Simulation summary

RuAl (ruthenium aluminide) (space group Pm-3m), iodine interstitial (I_{i}), kick-out configuration with I on the Al site, in equilibrium with 1 bar HI and 1 bar H2, provided no compound precipitates
functional: DFT-r2SCAN
remark: not checked against measurements; the lowest interstitial has a host atom off its site, which may take a high barrier to reach; the small cell strains the interstitial, raising its energy
log₁₀ c_eq (dissolved I atoms per host atom, T = 100 °C): -118.8
log₁₀ c_eq (dissolved I atoms per host atom, T = 400 °C): -67.8
log₁₀ c_eq (dissolved I atoms per host atom, T = 800 °C): -44.1